Calculated properties

At the PBEsol level, HfO2 in the monoclinic P21/c phase, anion-doped with Se on 6.25% of anion sites (fully relaxed Hf32O60Se4 supercell) (remark: not checked against measurements) shows a mean high-frequency relative permittivity of 5.53.
According to LDA, ZrO2 in the tetragonal P42/nmc phase with 6.25% strontium and 12.5% niobium substitution on the cation sublattice (fully relaxed Zr26Nb4Sr2O64 supercell, one special quasi-random structure) (remark: not checked against measurements) has a mean high-frequency relative permittivity of 5.70.
At the LDA level, Ba-substituted m-phase Hf0.75Zr0.25O2 (P21/c) with a Ba cation fraction of 6.25% and a compensating O-vacancy fraction of 3.12% (fully relaxed Hf23Zr7Ba2O62 supercell, one special quasi-random structure) (remark: not checked against measurements) shows a mean high-frequency relative permittivity of 5.03.
According to LDA, Hf0.25Zr0.75O2:Mg (Pca2₁, 6.25% cation-site substitution, 3.12% of O sites vacant for charge balance) (fully relaxed Zr23Hf7Mg2O62 supercell, one special quasi-random structure) (remark: not checked against measurements) has a mean high-frequency relative permittivity of 5.25.
At the r2SCAN+rVV10 level, monoclinic (P21/c) HfO2 with Ho on 18.8% of the cation sites and compensating vacancies on 4.69% of the O sites (stress-free, one quasi-random Hf26Ho6O61 cell) (remark: not checked against measurements) shows a mean high-frequency relative permittivity of 4.41.
At the r2SCAN+rVV10 level, tetragonal P42/nmc HfO2 with Y substituting 12.5% of the cation sites and charge-compensating vacancies on 3.12% of the O sites (coherent with the (001) plane of the polar phase at +2% biaxial strain, in its own most stable orientation, one SQS supercell (Hf28Y4O62)) (remark: not checked against measurements; the tetragonal cell is distorted, and is tetragonal only on average) shows a mean high-frequency relative permittivity of 4.51.
According to LDA, Pca2₁ Hf0.5Zr0.5O2 with 6.25% Sc on cation sites and 3.12% H on anion sites (fully relaxed Hf15Zr15Sc2O62H2 supercell, one special quasi-random structure) (remark: not checked against measurements) has a mean high-frequency relative permittivity of 5.34.
At the r2SCAN level, nitrogen- and chlorine-codoped monoclinic ZrO2, space group P21/c, with N on 3.12% and Cl on 3.12% of anion sites (fully relaxed Zr32O60N2Cl2 supercell) (remark: not checked against measurements) shows a mean high-frequency relative permittivity of 5.00.
At the PBEsol level, polar orthorhombic (Pca21) ZrO2 with Y on 12.5% of the cation sites, Si on 6.25% of the cation sites and compensating vacancies on 3.12% of the O sites (stress-free, one quasi-random Zr26Y4Si2O62 cell) (remark: not checked against measurements) shows a mean high-frequency relative permittivity of 5.18.
At the r2SCAN level, tetragonal (P42/nmc) Hf0.5Zr0.5O2 with La on 9.38% of the cation sites and P on 9.38% of the cation sites (stress-free, one quasi-random Hf13Zr13La3P3O64 cell) (remark: not checked against measurements; the tetragonal cell is distorted, and is tetragonal only on average) shows a mean high-frequency relative permittivity of 4.61.
According to PBEsol, tetragonal P42/nmc HfO2 with Lu substituting 6.25% of the cation sites and charge-compensating vacancies on 1.56% of the O sites (coherent with the (111) plane of the polar phase at -2% biaxial strain, in its own most stable orientation, one SQS supercell (Hf30Lu2O63)) (remark: not checked against measurements; the tetragonal cell is distorted, and is tetragonal only on average) has a mean high-frequency relative permittivity of 5.03.
According to HSE06, aluminum and molybdenum co-doped HfO2, monoclinic P21/c polymorph, 12.5% and 6.25% of cation sites respectively (fully relaxed Hf26Al4Mo2O64 supercell, one special quasi-random structure) (remark: not checked against measurements) has a mean high-frequency relative permittivity of 4.31.
At the r2SCAN+rVV10 level, HfO2:Tm (Pca2₁, 6.25% cation-site substitution, 1.56% of O sites vacant for charge balance) (fully relaxed Hf30Tm2O63 supercell, one special quasi-random structure) (remark: not checked against measurements) shows a mean high-frequency relative permittivity of 4.67.
According to r2SCAN+rVV10, Al,Gd-codoped t-Hf0.5Zr0.5O2 (P42/nmc) with 3.12% Al and 3.12% Gd on the cation sublattice and 1.56% of O sites vacant for charge compensation (fully relaxed Hf15Zr15AlGdO63 supercell, one special quasi-random structure) (remark: not checked against measurements) has a mean high-frequency relative permittivity of 4.83.
According to r2SCAN+rVV10, tetragonal P42/nmc HfO2 with Ag substituting 6.25% of the cation sites and charge-compensating vacancies on 4.69% of the O sites (fully relaxed Hf30Ag2O61 supercell, one special quasi-random structure) (remark: not checked against measurements; the tetragonal cell is distorted, and is tetragonal only on average) has a mean high-frequency relative permittivity of 4.69.